Mn4Si5W2 (Ibam, orthorhombic), (100) surface by r2SCAN meta-GGA (remark: on (100), N next to Mn, H to W) → energy of NH3's fragments side by side in r2SCAN -0.11 eV